DFT results

Formula	Case	Theory	Remark	Result
polar orthorhombic (Pca21) Hf0.5Zr0.5O2	stress-free, one quasi-random Hf16Zr16O64 cell	hybrid DFT (HSE06)	-	mean static permittivity (at fixed strain) 22.7; static permittivity along the long axis a (at fixed strain) 19.7; static permittivity along b (at fixed strain) 24.6; static permittivity along the polar axis c (at fixed strain) 23.7
Ni-substituted m-phase HfO2 (P21/c) with a Ni cation fraction of 9.38% and a compensating O-vacancy fraction of 4.69%	σ = 0, single SQS configuration, Hf29Ni3O61	hybrid DFT (HSE06)	an electronic state is unsure	mean static permittivity (at fixed strain) 16.2; lowest principal static permittivity (at fixed strain) 14.4; middle principal static permittivity (at fixed strain) 16.9; highest principal static permittivity (at fixed strain) 17.4